Computed values

Task: estimate the rev-vdW-DF2 result for the reaction Ni(tmeda)* → Ni(CH3N(CH3)CH2CHN(CH3)CH3)* + H* on Al/Ni-terminated NiAl(110) (tmeda: tetramethylethylenediamine) (remark: this method puts whole depositions too far uphill).
Answer: energy of reaction with all species adsorbed separately 0.34 eV

Task: estimate the rev-vdW-DF2 result for the reaction Ir(hfac)(CO)* → Ir(hfac)* + CO* on Ir(111) (hfac: hexafluoroacetylacetonate) (remark: this method puts whole depositions too far uphill).
Answer: energy of reaction with all species adsorbed separately -0.08 eV

Q: What does RPBE//rev-vdW-DF2 give for the BI(a) → B(a) + I(a) dissociation step on the Mo(110) facet (remark: not checked against measurements)?
A: The energy of reaction with all species adsorbed separately is -0.85 eV.

Q: What does optB88-vdW//rev-vdW-DF2 give for the reaction C2H6* → C2H5* + H* on Cu(111) (remark: not checked against measurements)?
A: The energy of reaction with all species adsorbed separately is 1.00 eV.

Task: estimate the optB88-vdW//r2SCAN+rVV10 result for the reaction HfCp(NMe2)3 → Hf(C5H5)(NMe2)2* + NMe2* (HfCp(NMe2)3 = (cyclopentadienyl)tris(dimethylamido)hafnium) at a full inhibitor layer of aniline (bound by aniline → C6H6N* + ½ H2; 1.9 per nm²) on bare Ru(0001) (1.57 nm² cell) (remark: not checked against measurements).
Answer: adsorbed-product state energy with respect to the isolated reactants -0.61 eV

Q: What does r2SCAN+rVV10//rev-vdW-DF2 give for the reaction Ti(N(CH3)2)2(NH3)Cl* → Ti(N(CH3)2)2(HCl)(NH2)* on N/Ti-terminated TiN(100) (remark: this method puts whole depositions too far uphill)?
A: The energy of reaction with all species adsorbed separately is 1.77 eV.

Q: What does optB88-vdW//rev-vdW-DF2 give for the reaction Al(CH3)3* + RhCl(CO)2* → Al(CH3)3Cl* + Rh(CO)2* on Rh(211) (remark: this method puts whole depositions too far uphill; a pose with a barely broken bond is lower)?
A: The energy of reaction with all species adsorbed separately is 0.61 eV.

Q: What does r2SCAN+rVV10 give for the reaction [C4H12NSi]* + Mo(CO)6 → [C4H12NSi]Mo(CO)5* + CO at a full inhibitor layer of bis(dimethylamino)dimethylsilane (bound by SiMe2(NMe2)2 + H* → SiC4H12N* + C2H7N; 1.8 per nm²) on amorphous Al2O3 with 7.2 OH per nm² (1.11 nm² cell) (remark: not checked against measurements; one patch of a glass that a learned potential made; the slab has a lower form)?
A: The adsorbed-product state energy with respect to the isolated reactants is 0.42 eV and the ΔE_rxn (separated reactants → separated products) is 0.60 eV.

Task: estimate the optB88-vdW//r2SCAN+rVV10 result for the reaction MoF6 → MoF5* + F* on wurtzite CoO(0001) with 5.7 bridging OH per nm² (a model of cobalt's native oxide) (1.40 nm² cell) (remark: not checked against measurements; a structure isn't fully relaxed; other bonds change too; this method nearly closes the oxide's gap).
Answer: energy of the adsorbed products relative to the separated reactants, with surface annealing -2.84 eV

Task: estimate the HSE06-D3(BJ)//r2SCAN+rVV10 result for the reaction O-H* + Mo(NMe2)4 → O-Mo(NMe2)3* + HNMe2 (Mo(NMe2)4 = tetrakis(dimethylamido)molybdenum) on methylated amorphous SiO2 (a model of SiOCH), with 2.8 Si-CH3 and 1.4 OH per nm² (1.45 nm² cell) (remark: not checked against measurements; its electronic state is in doubt; one patch of a glass that a learned potential made; the slab may have a lower form).
Answer: adsorbed-product state energy with respect to the isolated reactants -1.34 eV and product desorption energy 0.41 eV

Task: estimate the rev-vdW-DF2 result for CH2OH* dissociation into CH2* and OH* on the Al-terminated θ-CuAl2(001) surface (remark: not checked against measurements).
Answer: energy of reaction with all species adsorbed separately -2.01 eV

Task: estimate the optB88-vdW//r2SCAN+rVV10 result for the reaction [C2H5O]* + Hf(NMe2)4 → NMe2* + [C2H5O]Hf(NMe2)3 (Hf(NMe2)4 = tetrakis(dimethylamido)hafnium) at a full inhibitor layer of ethanol (bound by EtOH + OH* → C2H5O* + H2O; 4.5 per nm²) on hydroxylated m-ZrO2(-111) slab carrying 4.5 bridging OH per nm² (A = 1.33 nm² per cell) (remark: not checked against measurements; other bonds change too).
Answer: adsorbed-product state energy with respect to the isolated reactants -0.06 eV and ΔE_rxn (separated reactants → separated products) 0.50 eV